Simulation summary

ZrO2 (space group Pca21) | r2SCAN+rVV10 | heat of formation -3.79 eV/atom [experiment: ZrO2 (α, monoclinic, P21/c): formation enthalpy -263.04 kcal/mol, or -3.8022 eV/atom (single crystal, 298.15 K)]
Rb3Lu(PO4)2 (space group P-3m1) | r²SCAN | heat of formation -2.78 eV/atom
Br₆CdGa₂I₂ (space group P3̄, #147) | r²SCAN | heat of formation -0.86 eV/atom
AgCu₂Te₄V (space group P4̄2m, #111) | r2SCAN+rVV10 | heat of formation -0.24 eV/atom
BrClSr (space group P4/nmm, #129) | PBEsol | heat of formation -2.34 eV/atom
La3Ir4Zn4 (space group I-43m) | PBE | heat of formation -0.44 eV/atom
CaN₂Sn₂ (space group P3̄m1, #164) | PBEsol | heat of formation -0.41 eV/atom
K₂O₃Ti (space group Cmcm, #63) | HSE06 | heat of formation -2.50 eV/atom [experiment: formation enthalpy -1610 kJ/mol]
AcFrHf₂O₆ (space group Pmn2₁, #31) | r²SCAN | heat of formation -3.34 eV/atom
BeHg₂S₄Sr (space group I4̄2m, #121) | r²SCAN | heat of formation -0.95 eV/atom
O₄PSc (space group Cmcm, #63) | r2SCAN+D4 | heat of formation -3.15 eV/atom
hexagonal AlPdY (space group P6̄2m, #189) | r²SCAN | heat of formation -0.90 eV/atom